Calculated properties

Mg2AsCl in R3m, +2.25% uniaxial strain along [0001]
functional: GGA-PBE
energy relative to the unstrained cell: 0.769 meV/atom
uniaxial stress, positive in tension: 0.406 GPa

NbMnSi in P6̄2m, +3% biaxial strain in the (0001) plane
functional: SCAN
net magnetic moment: 0.77 μB per atom